Computed values

bulk GaP (F-43m) in which 3.12% of the gallium sites are occupied by zinc (impurity density 7.7×10²⁰ cm⁻³), periodic array of neutral dopants, at the undoped r2SCAN lattice, no spin-orbit coupling
functional: TASK on r2SCAN geometries
remark: not checked against measurements
no. of itinerant holes per dopant atom: 1

bulk ZnSe (F-43m) in which 1.56% of the selenium sites are occupied by nitrogen (impurity density 3.4×10²⁰ cm⁻³), periodic array of neutral dopants, at the undoped r2SCAN lattice, no spin-orbit coupling
functional: TASK on r2SCAN geometries
remark: not checked against measurements
no. of itinerant holes per dopant atom: 1

InSb (F-43m) with Si on 1.56% of the Sb sites (2.3×10²⁰ cm⁻³), periodic array of neutral dopants, at the undoped r2SCAN+rVV10 lattice, no spin-orbit coupling
functional: LAK on r2SCAN geometries
remark: not checked against measurements
no. of itinerant holes per dopant atom: 1

Si3Ge (P-4m2) with In on 3.12% of the Ge sites (3.8×10²⁰ cm⁻³), ordered alloy, periodic array of neutral dopants, at the undoped r2SCAN lattice, no spin-orbit coupling
functional: r2SCAN meta-GGA
remark: not checked against measurements
no. of itinerant holes per dopant atom: 1